Computed values

With LDA, we obtain for ZrV2C2 (space group Immm) (on the lattice of TiV2C2) a density of states N(E) averaged over approximately E_F ± 0.2 eV of 0.389 states/eV per atom.
Calculations on GaAuTiSc (space group P4mm, tetragonal) (lattice parameters set to ScTiIrGa values) with LAK yield a density of states N(E) averaged over approximately E_F ± 0.2 eV of 0.807 states/eV per atom and an average v_F of 3.117 10⁵ m/s.
With HSE06, we obtain for Nb4Ta3 (space group I4/mmm, tetragonal) (under biaxial strain of +0.75% in the (110) plane) a density of states N(E) averaged over approximately E_F ± 0.2 eV of 1.151 states/eV per atom, an elastic strain energy of 0.553 meV atom⁻¹ and a mean biaxial stress (tension positive) of 0.979 GPa.
Calculations on Nb2GaC (niobium gallium carbide) (space group R-3m, rhombohedral) with MS-PBEl yield a density of states N(E) averaged over approximately E_F ± 0.2 eV of 0.437 states/eV per atom and an average v_F of 4.913 10⁵ m/s.
With r2SCAN-L, we obtain for Ni2AuGa (space group P4/mmm) a density of states N(E) averaged over approximately E_F ± 0.2 eV of 0.477 states/eV per atom and an average v_F of 2.174 10⁵ m/s.
With WC, we obtain for ZnRh4Ge2 (space group P4/mmm, tetragonal) a density of states N(E) averaged over approximately E_F ± 0.2 eV of 0.327 states/eV per atom.
With AM05+SOC, we obtain for gamma′-Co3Ti (under biaxial strain of +1.5% in the (001) plane) a density of states N(E) averaged over approximately E_F ± 0.2 eV of 1.235 states/eV per atom, a maximum local spin moment of 1.149 μ_B and a maximum on-site orbital magnetic moment (absolute value) of 0.064 μ_B.
With r²SCAN, we obtain for B20 PtAl (space group P213) (-1.6% biaxial strain in the (111) plane) a density of states N(E) averaged over approximately E_F ± 0.2 eV of 0.186 states/eV per atom, an elastic strain energy of 7.678 meV atom⁻¹ and a mean biaxial stress (tension positive) of -5.407 GPa.